Computed values

* amorphous ternary oxide containing indium and zinc in a mole ratio of 1 to 1, O atom (neighbours Zn at 1.93 Å (which has 4 O), In at 2.19 Å (4 O), In at 2.31 Å (6 O), In at 2.36 Å (7 O); 3.24 Å from the defect) at interstitial H (charge -1; as H on metal; nearest metals In at 1.8 Å, Zn at 2.3 Å, Zn at 2.7 Å, Zn at 2.9 Å and Zn at 3.0 Å): r2SCAN (remark: such values missed their lab check; a learned potential made the glass; usually not the lowest form at this charge; includes a lasting rearrangement of the glass) ¹⁷O quadrupole coupling C_Q (eQV_zz/h) 3.31 MHz, electric-field-gradient (EFG) asymmetry η 0.23
* I substituting for one Ta atom at a depth of 0.8 Å in Si-terminated TaSi₂(10-12), I relaxes off the site: rev-vdW-DF2 (remark: a host atom moved far off its site) I z-coordinate relative to the top atoms of the clean slab (positive towards vacuum) 0.98 Å, off-center displacement of I 2.11 Å, shortest I–Si distance 2.80 Å, shortest I–Ta distance 2.96 Å, net Bader charge of I -0.32 e, maximum relaxation distance of any host atom 1.33 Å
* Ir(CH₂CHCH₂)₃* → Ir(CH₂CHCH₂)₂* + CH₂CHCH₂* on Si-terminated IrSi(011) (lattice parameters b < a < c): rev-vdW-DF2 (remark: this method missed its lab check; the barrier may be far too high, as the path may not begin at the reactant's lowest pose; DFT didn't follow the whole path) E_a from the adsorbed reactant 0.79 eV, E_TS relative to the gas-phase reactant -1.50 eV
* yttrium aluminum garnet (Y₃Al₅O₁₂), substitutional S on the O site: r2SCAN with HSE06 band edges (remark: an unsure finite-size correction) zero-phonon line energy E_ZPL for capture of an electron by the defect with charge +4 4.14 eV, Franck–Condon shift for electron capture at charge +4 2.64 eV, mean phonon energy ħω for electron capture at q = +4 64 meV, HR factor S, lower limit (e⁻ capture, charge state +4) 41.5, classical ΔE_b for nonradiative electron capture at charge +4 0.21 eV, PL band width W(300 K) for electron capture by the +4 state 1.05 eV
* gaseous ReH⁻, anion of: rhenium monohydride: ωB97M-V//ωB97X-D3(BJ) ground-state multiplicity 6
* a-In–Ga–Zn–O with cation ratio In:Ga:Zn = 5:1:3, In atom (neighbours O at 2.10, 2.13, 2.16, 2.17 and 2.37 Å; nearest metal Zn at 3.14 Å; 4.16 Å from the defect) at an O vacancy (charge +1; the missing O was bonded to 3 In and 1 Zn; nearest metals Zn at 1.8 Å, In at 2.1 Å, In at 2.2 Å, In at 2.8 Å and Zn at 3.0 Å): LAK on r2SCAN geometries (remark: a learned potential made the glass; it may ionize in a larger cell; this form is never the stable one in HSE06) s contribution to the local spin moment in the PAW sphere 0.005 electrons, spin-up minus spin-down p occupancy of the atom's PAW sphere 0.001 electrons, d contribution to the atomic spin moment inside the PAW sphere 0.000 electrons
* reaction of gaseous RhH(PF₃)₄ with 1/3 Si₃H₈(g) to give solid RhSi, 4 PF₃(g) and 11/6 H₂(g): ωB97M(2) with measured sublimation enthalpies and rev-vdW-DF2's formation energy of the solid (remark: the same calculation in ωB97M-V missed its lab check) ΔH_r at 298 K 0.22 eV
* layered hexagonal (held flat) AlN with Sc on 33.3% of the cation sites, stress-free, one quasi-random Al32Sc16N48 cell: LDA (remark: not checked against measurements) relative energy (wurtzite phase = 0) 31.0 meV per formula unit
* Cl-covered monoclinic HfO₂(-111), 9.2 Cl atoms/nm², reaction Hf* + 4 Cl* + PMe3(g) → Hf vacancy + HfCl4(PMe3)(g) at a top Hf atom (originally bonded to 4 O and 3 Cl), 1.31 nm² cell: ωB97M-V//r2SCAN+rVV10 (remark: not checked against measurements; includes the strain of a crowded layer; may include a rearrangement of the surface) total reaction energy per atom removed 0.69 eV
* scission of surface-bound CHNCH into surface-bound HCN and CH on the Al/Co termination of CoAl(110): harmonic transition-state theory on rev-vdW-DF2 (remark: this method missed its lab check on barriers) log10(k_f/s⁻¹) at 200 °C 8.8, log10(k_f/s⁻¹) at 300 °C 9.7, log10(k_f/s⁻¹) at 400 °C 10.3, log10 of the reverse rate coefficient in s⁻¹ per surface site at 300 °C, for unit coverages of the reacting species -2.8
* amorphous In-Ga-Zn oxide (In:Ga:Zn = 2:1:1), Ga atom (neighbours O at 1.81, 1.90 and 1.96 Å; H at 1.62 Å; nearest metal In at 2.99 Å; 1.62 Å from the defect) at an O vacancy holding one H (charge +1; as H on metal; the missing O was bonded to 1 In and 2 Ga; nearest metals Ga at 1.8 Å, In at 2.0 Å, Ga at 2.7 Å, Zn at 3.2 Å and In at 3.3 Å): r2SCAN (remark: not checked against measurements; a learned potential made the glass; without the cell's charged background, about 0.2 eV higher per unit of positive charge; with the core hole its sign may differ) Ga 1s BE shift (initial state only) vs. mean Ga BE of the defect-free film 0.51 eV, initial-state Ga 1s core-level shift (CLS) from the same atom's binding energy in the pristine structure 0.29 eV
* gas-phase electron-impact dissociative ionization CH₂FCHF + e⁻ → F⁺ + CH₂FCH + 2e⁻, parent molecule: 1,2-difluoroethyl radical: CCSD(T)//ωB97X-D3(BJ) (remark: not checked against measurements; a ground state's spin is unsure) 0 K thermochemical threshold energy 22.49 eV
* excess Ir atom in non-crystalline Al₂O₃, charge +1, Fermi level at mid-gap, mean over cells' lowest sites: DD-PBE0 on r2SCAN geometries (remark: not checked against measurements; a learned potential made the glass; the glass settled further in some cells) solution energy relative to a free iridium atom -2.96 eV
* wurtzite AlN doped with 16.7% B on the cation sites, (0001) film at -2% biaxial strain, one quasi-random Al40B8N48 cell: r2SCAN+rVV10 (remark: this method missed its lab check) ε_∞,⊥ 4.28, ε∞ (E ∥ c) 4.56
* hexagonal lanthanum(III) oxide (space group P-3m1, No. 164), vacancy on the O sublattice, charge -1, spin 1/2, on the O site with 6 La at a mean 2.73 Å, about C3v symmetry, nucleus: La with 7 O at 2.31 to 2.76 Å, 3.86 Å from the atom with the most spin, mean of 3 alike: DD-PBE0 on HSE06 geometries (remark: hardly checked against measurements for such a metal; this charge is never the stable one; the defect's images may have set the spin's place; the orbital term is left out, and may be large; the isotropic part lacks core polarization) isotropic hyperfine constant a_iso of ¹³⁹La 15.0 MHz, anisotropic ¹³⁹La hyperfine coupling constant b (A∥ = a + 2b) -0.30 MHz
* the reaction Ni(Me-amd)2(g) + 2/3 Si3H8(g) → NiSi2(s) + HMe-amd(g) + CH3NCCH2(g) + CH2NH(g) + 8/3 H2(g), HMe-amd: N,N'-dimethylacetamidine, Me-amd: N,N'-dimethylacetamidinate: rev-vdW-DF2 (remark: this method missed its lab check, putting depositions too far uphill) electronic reaction energy ΔE_r 0.08 eV, Gibbs free energy of reaction at 200 °C and 1 bar partial pressure of each gas -2.62 eV, Gibbs free energy of reaction at 300 °C and 1 bar partial pressure of each gas -3.12 eV, Gibbs free energy of reaction at 400 °C and 1 bar partial pressure of each gas -3.63 eV
* w-aluminium nitride, substitutional P on the N site, charge +1, 1 unpaired electron, no free-carrier scattering, 1e20 defects/cm³, averaged over directions: r2SCAN + T-matrix and Boltzmann transport (remark: this method missed its lab check on dopants that give free carriers; the defect's scattering is probably a little low; leaves out scattering by the defect's spin or reorientation) lattice thermal conductivity κ_L at 300 K including only the force-constant perturbation of the defect 118 W m⁻¹ K⁻¹
* bare (111)-oriented copper surface, ordered monolayer of the thiol C12H23F3S (R-SH → RS* + ½ H2, R = 12,12,12-trifluorododecyl), 3.64 molecules per nm², 1 per cell: BEEF-vdW on rev-vdW-DF2 geometries (remark: not checked against measurements; without the metal adatoms that real thiolates bind) SAM formation energy per molecule vs the unfunctionalized surface and gas-phase precursor (negative if exothermic) -1.40 eV
* polar orthorhombic (Pca21) Hf0.5Zr0.5O2 with Ti on 6.25% of the cation sites, (111) film at -3% biaxial strain, one quasi-random Hf15Zr15Ti2O64 cell, single domain, axis 1 the long one and 3 along the polarization as counted from fluorite: LDA (remark: not checked against measurements) stiffness tensor element c11 473 GPa, stiffness tensor element c22 421 GPa, stiffness tensor element c33 369 GPa, stiffness tensor element c23 143 GPa, stiffness tensor element c13 157 GPa, stiffness tensor element c12 211 GPa
* single Sn adatom on free-standing monolayer h-BN with an H-terminated six-atom ring vacancy (6 rim atoms, one H each): r2SCAN+rVV10 (remark: this method missed its lab check) E_ads at the most favorable site, referenced to the isolated atom, positive for binding 0.69 eV, energy of the transition state for crossing the sheet, with the free atom as zero 0.42 eV, energy at the most stable site relative to bulk Sn 2.70 eV, transition-state energy for passing through the sheet, relative to bulk Sn 3.81 eV, energy at the most stable site relative to an adatom on the pristine sheet -0.13 eV, transition-state energy for passing through the sheet, relative to an adatom on the pristine sheet 0.97 eV
* Y-substituted polar orthorhombic HfO₂ with Y on 6.25% of cation sites and 1.56% of the O sites vacant to compensate it, (001) film at +3% biaxial strain, one quasi-random Hf30Y2O63 cell: PBEsol (remark: not checked against measurements) a-axis lattice parameter 5.398 Å, unit-cell dimension along the b axis 5.184 Å, c-axis lattice parameter 4.988 Å
* dissociative (e,2e) ionization of gas-phase W(CO)₅(NH₃) to CO⁺ and neutral W(CO)₄(NH₃): PBE0-D3(BJ)//ωB97X-D3(BJ) (remark: not checked against measurements) 0 K thermochemical threshold energy 15.89 eV
* W (110), bare, reaction HfCl4 → HfCl3* + Cl* at a full inhibitor layer of benzenethiol (bound by PhSH → C6H5* + S* + ½ H2; 2.0 per nm²), 1.48 nm² cell, gas at 10 Pa: transition-state theory on r2SCAN+rVV10 (remark: not checked against measurements; the product can fall back, so it assumes a further step that takes 1 s; with estimated vibrations) log10 of net reaction events per site per second at 150 °C, disregarding competing reactions -0.3, log10 of net reaction events per site per second at 250 °C, disregarding competing reactions -2.3, log10 of net reaction events per site per second at 350 °C, disregarding competing reactions -4.1
* layer of H* adatoms on Si-terminated HfSi(210) (axis convention b < c < a), 1.07 nm² cell: rev-vdW-DF2 work function Φ at 7.5 nm⁻² 4.49 eV, mean Bader charge per adsorbate at 7.5 per nm² -0.51 e, work function Φ at 13.1 nm⁻² 4.60 eV, mean Bader charge per adsorbate at 13.1 per nm² -0.52 e, work function Φ at 15.0 nm⁻² 4.61 eV, mean Bader charge per adsorbate at 15.0 per nm² -0.53 e